SrCdB2O5 [C2/c] / DFT-r2SCAN / electron Fröhlich parameter αe: 2.48 / electron polaron binding energy Ep: 139 meV / polaronic electron mass: 0.80 m₀ / ⟨ħω_LO⟩: 54 meV
B3 MgS / DFT-r2SCAN / electron Fröhlich parameter αe: 0.890 / electron polaron binding energy Ep: 48 meV / polaronic electron mass: 0.33 m₀ / hole–LO-phonon Fröhlich coupling αh: 2.29 / polaronic binding energy of a hole: 127 meV / polaron-renormalized hole effective mass: 3.0 m₀
Ba₆Mg₇F₂₆ [Immm] / DFT-r2SCAN / electron Fröhlich parameter αe: 4.78 / electron polaron binding energy Ep: 208 meV / polaronic electron mass: 1.8 m₀ / hole–LO-phonon Fröhlich coupling αh: 19.9 / ⟨ħω_LO⟩: 40 meV
Rb₂CuTaS₄ [Fddd] / r2SCAN+rVV10 and r2SCAN / electron Fröhlich parameter αe: 5.44 / electron polaron binding energy Ep: 101 meV / ⟨ħω_LO⟩: 18 meV